DFT results

Q: What does r²SCAN give for Zr3Zn3N (space group Fd-3m, no. 227)?
A: The net moment is 0.00 μB/atom.